Calculated properties

crystal; space group; system; method; calculated energy gap [eV]; expt.
zinc-blende AlP; F-43m; -; GW (G0W0 from PBE); 2.36; band gap 2.42 eV (cubic)
GeSiN2O; Cm; -1.5% uniaxial strain along [100]; HSE06@PBE; 4.95; -
thortveitite-type indium germanate; C2/m, monoclinic; external pressure of 2.5 GPa; HSE06@PBE; 3.60; In2Ge2O7 (C2/m) at ambient pressure: band gap 4.43 eV
titanium monosilicide (TiSi); Cmmm, orthorhombic; biaxially strained by +1% in the (010) plane; PBEsol; 0.00; unstrained TiSi (Pnma): band gap 0 eV (metallic, no gap)
Ge1 Ni2 Si1; Pmc2_1, orthorhombic; biaxially strained by -1.5% in the (100) plane; revTPSS; 0.00; -
Be2 Na2 O3; P2_1/c, monoclinic; applied [001]–[010] shear of +1.12%; PBEsol; 4.33; -
Ge3Si; P3m1; -; LDA; 0.18; -
Al2 Ga1 Lu1 O6; R3, rhombohedral; -; HSE06; 6.09; -